Simulation summary

a mean-field microkinetic model on r2SCAN+rVV10//rev-vdW-DF2 (worse than guessing on published processes) gives two-step (AB) thermal ALD of Ir on single-crystal Ir(111), A = IrH(PF3)4, B = HCOOH (doses: 10 Pa for 2 s then 100 Pa for 10 s, with 5 s purges) (remark: this model missed its lab check; unlimited, CVD-like growth from an endless supply of gas, with solid C favoured) a net Ir growth per cycle (200 °C) of 0.37 atoms/nm².